Computed values

* Pt overlayer on Ru/Ir(111) (−1% applied strain, 50 °C): VASP (RPBE) energy of the most favorable exchange with the second layer 0.58 eV, adsorption energy per adsorbed CO -0.941 eV, vibrational frequency of the C–O stretch of CO on the atop site 2076 cm-1
* Cu13Sc2Ba2 in R3m, rhombohedral: r2SCAN meta-GGA crystallographic density D_x 5.85 g/cm3, energy relative to competing phases 44 meV atom⁻¹, crystal binding energy relative to isolated atoms 3.78 eV atom⁻¹, electronic density of states at the Fermi level N(E_F) 0.64 per eV per atom
* V2BiCs3O8 in P-3m1, trigonal: r2SCAN meta-GGA hole self-trapping energy 0.95 eV, hole polaron level above the VBM 1.91 eV
* B2 BePd in Pm-3m, cubic: r2SCAN meta-GGA crystallographic density D_x 8.62 g/cm3, crystal binding energy relative to isolated atoms 4.53 eV atom⁻¹, electronic density of states at the Fermi level N(E_F) 0.465 per eV per atom [experiment: density 8.54 g/cm³ (X-ray density)]